Computed values

formula  symmetry  system  functional  remark  result  observed
CuPt-ordered InGaAs2  -  (0001)-plane biaxial strain: +3%  PBE+D3(BJ)  doubtful: the gap is so narrow that the bands may be crossed or inverted  calculated Eg^dir 0.181 eV  Ga0.5In0.5As (alloy, F-43m): band gap = 0.72 eV (polycrystal, 300 K, direct, n = 5e16 to 2.5e18 cm-3, photoconductivity)
Pb2STe  P3m1  -  PET-OMat-S (machine-learned potential)  -  mean atomic volume 39.6 A^3/atom  -
BaSrHf2O6  #225  -  r²SCAN  doubtful: it includes the strain energy of another functional's geometry  enthalpy of formation -3.71 eV/atom  -
TaTiCrC  P-3m1  -  r²SCAN  -  calculated energy band gap 0.00 eV  -